Simulation summary

PBEsol run on tetragonal ordered InP0.2As0.8 (I4/mmm, No. 139) finished: volume = 22.1 Å^3/atom
PET-OMat-S (machine-learned potential) run on trigonal Al2GaSb3 (P3m1, No. 156) finished: volume = 30.2 Å^3/atom
PET-MAD-S 1.6 (machine-learned potential) run on Pt2Al3 (P-3m1), +2% uniaxial strain along [11-20] finished: volume = 16.2 Å^3/atom
SevenNet-l3i5 (machine-learned potential) run on Ti2FeCo2 (Immm), +1% uniaxial strain along [001] finished: volume = 13.7 Å^3/atom